MoO<sub>3</sub>-II [P2<sub>1</sub>/m, monoclinic] by EV93 -> onset of strong absorption (10 per μm) 3.132 eV, reflectance at 589 nm 22.06 %, refractive index at 589 nm 2.772, extinction coefficient at 589 nm 0.000, refractive index at 193 nm 1.637, extinction coefficient at 193 nm 0.951 [experimental value: MoO3 (Pnma): refractive index = 2.3]
C<sub>10</sub>H<sub>4</sub>Br<sub>4</sub>N<sub>2</sub> [Cc, monoclinic] by r2SCAN-L -> mean electron mass 3.71 electron masses
Mg<sub>3</sub>Pb<sub>4</sub>S<sub>3</sub>Se<sub>4</sub> [R3m, rhombohedral] by HSE -> calculated band gap 0.76 eV
Al<sub>3</sub>As<sub>7</sub>B<sub>2</sub>In<sub>2</sub> [R3m, rhombohedral], (0001)-plane biaxial strain: -1% by r²SCAN -> reflectance at 589 nm 32.72 %, refractive index at 589 nm 3.621, extinction coefficient at 589 nm 0.419, refractive index at 193 nm 1.405, extinction coefficient at 193 nm 2.730